Computed values

corundum-type Rh$_{2}$O$_{3}$ (+1.6% (0001) biaxial strain, out-of-plane dimension fixed) was studied in r2SCAN meta-GGA, where its conduction-band effective mass equals 2.33 m0.
Within DFT-LDA, HfPtS4 (space group P2/m) (-1.5% uniaxial strain along [001]) is found to have a conduction-band effective mass of 0.43 m0.
Al$_{3}$PAsSb (space group Cm, #8) was studied in DFT (PBEsol), where its conduction-band effective mass equals 0.32 m0.
SrAl$_{2}$SnO$_{6}$ (space group I$\bar{4}$2m, #121) was studied in DFT (PBEsol), where its conduction-band effective mass equals 0.31 m0.
BaPSe3 (space group P21/c) (+1.6% uniaxial strain along [001]) was studied in DFT (PBE) (remark: doubtful), where its conduction-band effective mass equals 1.10 m0.
TlReS$_{4}$ (space group I4$_{1}$/amd, #141) was studied in DFT (PBE), where its conduction-band effective mass equals 0.75 m0.
YScB$_{2}$S$_{6}$ (space group R$\bar{3}$, #148) was studied in r2SCAN meta-GGA, where its conduction-band effective mass equals 1.00 m0.
Within mBJ, NaOH (space group Pbcm, #57) (+1.5% (010) biaxial strain, out-of-plane dimension fixed) is found to have a conduction-band effective mass of 0.60 m0.
Within DFT-LDA, CdZnSn$_{2}$O$_{6}$ (space group R3, #146) (biaxially strained by +0.75% in the (10$\bar{1}$0) plane) is found to have a conduction-band effective mass of 0.19 m0.
KPb2O6I (space group Fm-3m) was studied in DFT (PBEsol), where its conduction-band effective mass equals 0.38 m0.
Within TASK, CaCo2S4 (space group Fd-3m) is found to have a conduction-band effective mass of 0.79 m0.
Zn$_{3}$CdSnSiO$_{8}$ (space group R3m, #160) was studied in DFT (PBE), where its conduction-band effective mass equals 0.23 m0.